Simulation summary

Calculations on SrNiIn (Pnma, orthorhombic) with r²SCAN yield a 450 nm reflectance of 53 %, a 550 nm reflectance of 57 %, a 633 nm reflectance of 54 % and a 650 nm reflectance of 55 %.
With r²SCAN, we obtain for ZnGa₅Al (P4/mmm, tetragonal) a 450 nm reflectance of 89 %, a 550 nm reflectance of 89 %, a 633 nm reflectance of 88 % and a 650 nm reflectance of 88 %.
With r²SCAN, we obtain for Mg₃Au₂Ga₂ (Cmmm, orthorhombic) a 450 nm reflectance of 73 %, a 550 nm reflectance of 74 %, a 633 nm reflectance of 79 % and a 650 nm reflectance of 80 %.
Calculations on Ca₆CuGa₅ (Cmmm, orthorhombic) with r²SCAN yield a 450 nm reflectance of 54 %, a 550 nm reflectance of 59 %, a 633 nm reflectance of 65 % and a 650 nm reflectance of 65 %.
With r²SCAN, we obtain for BaSn₂Ge₂ (I4/mmm, tetragonal) a 450 nm reflectance of 62 %, a 550 nm reflectance of 63 %, a 633 nm reflectance of 63 % and a 650 nm reflectance of 63 %.
With r²SCAN, we obtain for Zr₃Pd₂Zn₄ (Cccm, orthorhombic) a 450 nm reflectance of 57 %, a 550 nm reflectance of 62 %, a 633 nm reflectance of 65 % and a 650 nm reflectance of 64 %.
Calculations on RhPt₂Al₄ (R-3m, rhombohedral) with r²SCAN yield a 450 nm reflectance of 47 %, a 550 nm reflectance of 60 %, a 633 nm reflectance of 58 % and a 650 nm reflectance of 57 %.
Calculations on Mg₄Pd₅In (P4/mmm, tetragonal) with r²SCAN yield a 450 nm reflectance of 47 %, a 550 nm reflectance of 59 %, a 633 nm reflectance of 71 % and a 650 nm reflectance of 73 %.
Calculations on La₂Ir₃CuGa₄ (P-4m2, tetragonal) with r²SCAN yield a 450 nm reflectance of 54 %, a 550 nm reflectance of 56 %, a 633 nm reflectance of 51 % and a 650 nm reflectance of 52 %.
With r²SCAN, we obtain for Ca₄Ga₃ (R-3m, rhombohedral) a 450 nm reflectance of 61 %, a 550 nm reflectance of 61 %, a 633 nm reflectance of 62 % and a 650 nm reflectance of 62 %.
With r²SCAN, we obtain for Y₂Au₄GaAl₃ (P-4m2, tetragonal) a 450 nm reflectance of 47 %, a 550 nm reflectance of 47 %, a 633 nm reflectance of 54 % and a 650 nm reflectance of 56 %.
Calculations on Y₂Zn₃Ga (Pmm2, orthorhombic) with r²SCAN yield a 450 nm reflectance of 36 %, a 550 nm reflectance of 46 %, a 633 nm reflectance of 58 % and a 650 nm reflectance of 60 %.